Mo3Al(010) [#71], 4.4 Å thin film by revPBE (remark: doubtful: it includes the strain energy of another functional's geometry) → surface energy 2.23 J m-2
Nb2V2CN3 [Cm], (010) surface, 4.6 Å film by revPBE (remark: doubtful: it includes the strain energy of another functional's geometry) → surface energy 2.36 J m-2
NbSiC2(11-20) [#160], 4.8 Å thin film by PBE → surface energy 1.74 J m-2
wurtzite BP(10-10), 11.1 Å thin film by LDA (remark: doubtful: it includes the strain energy of another functional's geometry) → surface energy 1.74 J m-2
hexagonal close-packed Mn(0001), 12.0 Å thin film by MEAM (force field) → surface energy 1.35 J m-2
ZrGa3(100) [#139], 5.9 Å thin film by SevenNet-l3i5 (machine-learned potential) → surface energy 1.25 J m-2
w-BN(11-20) [#186], 3.8 Å thin film by PBE (remark: doubtful: it includes the strain energy of another functional's geometry) → surface energy 2.69 J m-2
MnFeCo2(110) [#99], 5.1 Å thin film by MEAM (force field) → surface energy 2.04 J m-2
MoAlSi(0001) [#153], 11.0 Å thin film by PBEsol → surface energy 2.31 J m-2
Sr2CuO4 [I4/mmm], (001) surface, 6.0 Å film by LDA → surface energy 0.70 J m-2
CoCu(11-20) [#187], 4.9 Å thin film by EAM (force field) → surface energy 1.97 J m-2
MgO(001), 4.2 Å thin film by PBE → surface energy 0.89 J m-2; vs measured: surface energy = 1.2 J/m² (rock-salt, (001) face)
MoIr3 [Pm-3m], (111) surface, 11.1 Å film by LDA (VWN) (remark: doubtful: it includes the strain energy of another functional's geometry) → surface energy 2.80 J m-2
Ag(0001) [#166], 21.8 Å thin film by EAM (force field) → surface energy 0.90 J m-2; vs measured: Ag (Fm-3m): mean surface energy = 1.1 J/m²
delta-WN(11-20) [#187], 5.7 Å thin film by MACE-MPA-0 (machine-learned potential) → surface energy 2.11 J m-2
Si2N2O(010) [#36], 11.1 Å thin film by PBE → surface energy 1.99 J m-2
CoAl(11-20) [#166], 8.1 Å thin film by PBEsol (remark: doubtful: it includes the strain energy of another functional's geometry) → surface energy 2.06 J m-2
niccolite (NiAs), (11-20) slab, 7.2 Å thin film by PBEsol → surface energy 1.17 J m-2
ordered TiSi0.5Ge0.5(100) [#12], 8.7 Å thin film by PBEsol → surface energy 1.26 J m-2
rocksalt MgSe(001), 13.6 Å thin film by LDA (remark: doubtful: it includes the strain energy of another functional's geometry) → surface energy 0.50 J m-2
ferroelectric LiTaO3(11-20) [#161], 5.1 Å thin film by PBE (remark: doubtful: it includes the strain energy of another functional's geometry) → surface energy 0.98 J m-2
ScAu2(100) [#139], 8.8 Å thin film by PBEsol → surface energy 1.80 J m-2
W2Mo(010) [#69], 8.9 Å thin film by LDA (remark: doubtful: it includes the strain energy of another functional's geometry) → surface energy 3.67 J m-2
CuAl3(10-10) [#164], 9.7 Å thin film by rSCAN (remark: doubtful: it includes the strain energy of another functional's geometry) → surface energy 0.62 J m-2